Simulation summary

r²SCAN with half a core hole gives an O atom (neighbours Ga at 1.80 Å (which has 3 O), Zn at 2.20 Å (5 O), In at 2.22 Å (5 O), In at 2.40 Å (6 O); 2.51 Å from the defect) at an O vacancy (charge +2; the missing O was bonded to 2 In, 1 Ga and 1 Zn; nearest metals Ga at 2.2 Å, In at 2.3 Å, In at 2.6 Å, Zn at 3.7 Å and Zn at 3.7 Å) in amorphous InGaZnO4 with a low mass density of 5.53 g cm⁻³ (remark: such values missed their lab check; a learned potential made the glass; includes a lasting rearrangement of the glass) a shift of the onset of the O K-edge absorption (relative to the same atom without the defect) of -0.70 eV and a shift of the centroid of the O K-edge absorption (relative to the same atom without the defect) of -0.30 eV.